| compound | symmetry | case | method | remark | result |
|---|---|---|---|---|---|
| one H2O molecule on free-standing monolayer h-BN with a four-atom hole (one N and its three neighbours) whose 6 rim atoms are replaced by O | - | - | rev-vdW-DF2 on r2SCAN+rVV10 geometries | r2SCAN+rVV10 missed its lab check on the few such cases measured; partly strain, at r2SCAN+rVV10's lattice constant | energy relative to the free gas (at the transition state for passing through) 0.52 eV; barrier to pass through the sheet from its physisorption well 0.90 eV |
| amorphous InGaZnO4 (cooled at 3 K/ps) | - | O atom (bonded to 2 In and 2 Zn at 1.99 to 2.15 Å), defect-free, quenched sample 7 | r2SCAN | such values missed their lab check; a learned potential made the glass | quadrupole coupling C_Q of ¹⁷O 2.63 MHz; field-gradient asymmetry η 0.16 |
| individual Co adatom on Ru(0001) at +3% (tensile) in-plane biaxial strain | - | - | r2SCAN+rVV10 | not checked against measurements; the program warned about an electronic state | hopping diffusion barrier in the easiest direction 0.258 eV |
| W (110), bare | - | tetrakis(dimethylamido)hafnium adsorbed on a full inhibitor layer of butylamine (bound by BuNH2 → C4H10N* + ½ H2; 6.1 per nm²), surface cell area 1.48 nm² | r2SCAN+rVV10 | not checked against measurements | molecular adsorption energy (negative if bound) -0.60 eV |
| interstitial hydrogen in amorphous gallium zinc oxide (Ga:Zn = 1:2) | - | averaged across samples | HSE06 (relaxed in HSE06) + transition-state theory with r2SCAN prefactors | a learned potential made the glass; the activation energy is too high, to judge by measurements | activation energy of the defect's diffusivity (charge +1, 100 to 400 °C) 1.34 eV |
| SiO2/Al0.25Ga0.75N (polar faces) | - | mean line of the regular Al atoms inside the Al0.25Ga0.75N in a stack | PBEsol on HSE06 geometries | one small model of the interface; the frozen core made Al's shifts 12% off in test molecules | standard deviation over atoms of the initial-state Al 2p shift 0.14 eV |
| vanadium on Mo's site beside O on S's site in free-standing monolayer 2H-MoS2 | - | - | r2SCAN+rVV10 | not checked against measurements | formation energy when neutral (from bcc V, O2 gas, bcc Mo and α-S) -1.33 eV |
| gas-phase reaction GaH2(NHMe) → GaH3 + HN=CH2 | - | - | transition-state theory on CCSD(T)//PBE0-D3(BJ) | not checked against measurements | log10 of the high-pressure rate constant in s⁻¹ (200 °C) -5.3; log10 of the high-pressure rate constant in s⁻¹ (300 °C) -2.1; log10 of the high-pressure rate constant in s⁻¹ (400 °C) 0.2 |
| cation-deficient wurtzite GaN with 6.25% of cation sites vacant to compensate Si on 18.8% of cation sites | - | cell relaxed to zero stress, single Ga36Si9N48 SQS, all units switched together via the layered hexagonal phase | r2SCAN+rVV10 | not checked against measurements | switching barrier 423.4 meV per formula unit; energy of the reversed state relative to the start, with the dopants left in place 9.8 meV per formula unit; spontaneous polarization (half the charge switched along c) 139.1 μC/cm² |
| bare Si(100), with buckled dimers (p(2×2)) | - | C atom (bonded to 3 H and N; one of 8 alike) of intact adsorbed Sn(NMe2)4, coverage 0.85 per nm² | PBEsol ΔSCF on r2SCAN+rVV10 geometries | not checked against measurements; at best metastable, as a reacted form is lower | core-level C 1s binding-energy shift (relative to C bonded to 3 H and N in gaseous Sn(NMe2)4) -0.80 eV |
| hydrogen interstitial (H_i) in a-In-Ga-Zn-O with In:Ga:Zn = 1:1:2 | - | 162-atom model no. 4 | HISS + transition-state theory with r2SCAN prefactors | a learned potential made the glass; the activation energy is too high, to judge by measurements | log10 of the defect's diffusivity in cm²/s (charge +1, at 100 °C) -22.5; log10 of the defect's diffusivity in cm²/s (charge +1, at 200 °C) -18.0; log10 of the defect's diffusivity in cm²/s (charge +1, at 300 °C) -15.1; log10 of the defect's diffusivity in cm²/s (charge +1, at 400 °C) -13.1 |
| gaseous ReI3 | - | name: rhenium triiodide | ωB97X-D3(BJ) | - | zero-point energy 0.049 eV |
| free-standing fluorite (Fm-3m) CeO2(110) slab with 7 cation layers | - | clean surface | one-shot HSE06 on r2SCAN+rVV10 orbitals and geometries | not checked against measurements; one-shot gaps come out too wide in this compound; the k-mesh can miss a band edge | electron affinity (from the bulk band edge, mean of both faces) 1.60 eV |
| the gas-phase dissociation SnCl4⁺ → SnCl3⁺ + Cl | - | - | ωB97M-V//ωB97X-D3(BJ) | not checked against measurements | dissociation energy at 0 K 0.96 eV |
| the gas-phase dissociative electron attachment e⁻ + MoCp2Cl → MoCp2 + Cl⁻ | - | - | ωB97M-V//ωB97X-D3(BJ) | not checked against measurements | thermochemical threshold energy at 0 K -0.09 eV |
| the Ir adatom on Si-terminated MnP-type IrSi(011) | - | ideal cut, lowest-energy termination | r2SCAN | this method missed its lab check on pure metals' adatoms; the perfect crystal would probably distort at 0 K; uses lower magnetic states in which it wasn't relaxed; the crystal distorts easily, so it may depend on the cell | migration barrier (across [100]) 1.42 eV |
| dissociation of adsorbed NbBr4 into NbBr3* and Br* on Si-terminated NbSi2(10-12) | - | - | optB88-vdW//rev-vdW-DF2 | this method puts whole depositions too far uphill; the surface itself rearranges | reaction energy (each species adsorbed separately) -0.65 eV |
| the reaction Ti(NH)* → Ti* + NH* on N/Ti-terminated TiN(100) | - | - | harmonic transition-state theory on RPBE//rev-vdW-DF2 | - | log10 of the forward rate constant in s⁻¹ (200 °C) -10.2; log10 of the forward rate constant in s⁻¹ (300 °C) -6.3; log10 of the forward rate constant in s⁻¹ (400 °C) -3.6; log10 of the backward rate constant in s⁻¹ (300 °C, per site at unit coverages) 11.4 |
| adsorbate-free CoSi2 (111) facet ending in a Si–Co–Si sandwich | - | removal of one surface atom as Co(g), 1.10 nm² supercell | r2SCAN+rVV10 | not checked against measurements; an upper bound | removal energy (at the easiest site found, with any ligands taken from the surface) 6.18 eV |
| graphite(0001) | - | one impact of a neutral 30 eV Ar atom, incident along the normal, on a line that passes 0.70 Å from C at the top and 0.72 Å from C at the top, slab at 0 K, at the moment of the greatest force on the projectile | RPBE on r2SCAN geometries | not checked against measurements; one trajectory, not a mean | potential energy (relative to the slab at rest and the projectile far away) 15.62 eV |
| gaseous Ta(OH)3 | - | name: trihydroxotantalum | ωB97M-V//ωB97X-D3(BJ) | - | change in the cation's energy on relaxing from the neutral's geometry -0.15 eV |
| ferroelectric LiNbO3 | - | Al dopant on a Li site | r2SCAN with HSE06 band edges + a polaron self-interaction correction | the host's gap is unsure | transition level above valence band (+2/+1) 4.42 eV; transition level below conduction band (+2/+1) 0.62 eV |
| clean (110)-oriented RuAl surface | - | F atom (bonded to W, and to Al of the surface; F-W 2.18 Å, F-surface Al 1.86 Å; one of 2 alike) of intact adsorbed WF6, adsorbed at an areal density of 1.00/nm² | r2SCAN ΔSCF on r2SCAN+rVV10 geometries | not checked against measurements; partly dissociated, with a bond stretched by over 18%; at best metastable, as a reacted form is lower | core-level F 1s binding-energy shift (relative to F bonded to W in gaseous WF6, after adding the adsorbate-free surface's work function) -4.10 eV; initial-state part of the F 1s shift (relative to F bonded to W in gaseous WF6, after adding the adsorbate-free surface's work function) -1.51 eV; final-state (screening) part of the F 1s shift (relative to F bonded to W in gaseous WF6, after adding the adsorbate-free surface's work function) -2.59 eV |
| PbTaS2 | P6_3/mmc | after r2SCAN structural relaxation | HSE06 | - | ballistic conductance per area (across the (0001) plane) 0.153 ×10¹⁵ S/m²; ballistic conductance per area (across the (10-10) plane) 0.404 ×10¹⁵ S/m²; ballistic conductance per area (across the (11-20) plane) 0.386 ×10¹⁵ S/m²; ballistic conductance per area (across the (10-11) plane) 0.408 ×10¹⁵ S/m² |
| intermediate in the aqueous oxidation of the Si-Si bond of SiHF-Si on an edge of a ten-atom cage cut from silicon and capped with H, as on a (100) face (a cluster model of silicon) by peracetic acid | - | 3 further explicit waters, etchant at 1 mol/L, multistep oxidation; at this point: adduct | ωB97M-V/SMD//B3LYP-D4 | - | Si-Si Wiberg bond order (bond to the leaving group) 0.91; intrinsic atomic orbital charge on the central Si 0.80 e; intrinsic atomic orbital charge on the leaving Si -0.01 e; Si-O Wiberg bond order (new bond) 0.36 |
| surface reaction CpAl(N(CH3)2)2(ads) → Al(N(CH3)2)2(ads) + Cp(ads) on Al/Rh-terminated RhAl(110) | - | - | harmonic transition-state theory on rev-vdW-DF2 | this method missed its lab check on barriers; an earlier saddle may be higher | log10 of the forward rate constant in s⁻¹ (200 °C) 13.0; log10 of the forward rate constant in s⁻¹ (300 °C) 13.1; log10 of the forward rate constant in s⁻¹ (400 °C) 13.1; log10 of the backward rate constant in s⁻¹ (300 °C, per site at unit coverages) 6.2; log10 of the reaction probability per collision from the gas (300 °C) 0.0 |
| Cu65N35 in the amorphous state | - | melted and then quenched | LDA on PBEsol geometries | some light atoms bonded to each other; partly a metal with trapped N2 molecules; its elements have begun to separate, so it may depend on the cell's size; not fully relaxed; a learned potential made the glass | density of states at the Fermi level 0.21 states/(eV atom) |
| Ti5Si3 | P6_3/mcm | Mo dopant on a Si site, rich limits from the elemental reference phases or the onset of spontaneous vacancy formation, neglecting secondary compound phases | r2SCAN | not checked against measurements | solution energy (Ti-rich, Mo from bulk Mo) 1.03 eV; solution energy (Si-rich, Mo from bulk Mo) 3.20 eV |
| fluorinated silica glass (SiOF) at 7 at.% F (simulated as Si36F8O68) | - | one Cl2 molecule, in the ring of 9 Si and 9 O forming one cell's limiting constriction, whose centre lies 2.36 Å from the nearest atom of the undistorted network, shortest contact 2.72 Å for Cl···O | r2SCAN+rVV10 | the glass is a bond-switching model | length of the hop over the barrier 4.1 Å; largest net move of an atom of the glass in the hop over the barrier 1.0 Å; barrier of that single hop from its shallower side (at coarser settings) 0.23 eV; barrier of that single hop from its deeper side (at coarser settings) 1.42 eV |
| Li single atom on pristine 1T-phase PtS2 monolayer, free-standing | - | relaxed adsorbed position, 48 atoms per periodic cell of the sheet | r2SCAN+rVV10 | the spin state depends on the k-mesh | highest filled level relative to the vacuum (on the atom's side) -4.44 eV; lowest empty level relative to the vacuum (on the atom's side) -4.11 eV |
| free-standing ZrO2 slab (parent phase: polar orthorhombic Pca21, orientation: (100), cation layers: 6) | - | top and bottom surfaces each with 2 adsorbed H2O per 26 Å² cell, polar direction c | r2SCAN+rVV10 | not checked against measurements; sensitive to the arrangement of H; the k-mesh can miss a band edge | ionisation energy (mean of both faces) 6.40 eV; electron affinity (mean of both faces) 1.85 eV; computed band gap (counting any surface states) 4.56 eV |
| fcc Ir | Fm-3m | Mo–vacancy pair, lowest-energy structure on the migration pathway | PBEsol | a rival form or path lies close; this method missed its lab check | lowest principal value of the elastic dipole (positive if it expands the crystal) -10.9 eV; middle principal value of the elastic dipole (positive if it expands the crystal) -10.9 eV; highest principal value of the elastic dipole (positive if it expands the crystal) -10.5 eV |